DFT results

## monoclinic HfO<sub>2</sub>, vacancy on the O sublattice complexed with a S atom occupying an O lattice site, charge +1, spin 1/2, on the O site with 3 Hf at a mean 2.08 Å and the O site with 3 Hf at a mean 2.08 Å, about C1 symmetry, nucleus: Hf with 6 O at 2.04 to 2.22 Å, with the most spin
DD-PBE0 on HSE06 geometries results
integrated spin magnetization in the atom's Voronoi volume: 0.227 electrons

## 4H-SiC, C interstitial complexed with a Mg atom occupying a Si lattice site, 4H polytype, charge +1, spin 1/2, on the quasi-cubic site of Si, about Cs symmetry, nucleus: Si with 4 C at 1.88 to 1.91 Å, 2.39 Å from the atom with the most spin
HSE06 results
integrated spin magnetization in the atom's Voronoi volume: 0.040 electrons
spin-up minus spin-down s occupation in the atom's PAW sphere: 0.007 electrons
integrated p spin density inside the atomic PAW sphere: 0.007 electrons
N<sub>d</sub>↑ − N<sub>d</sub>↓ in the atom's PAW sphere: 0.012 electrons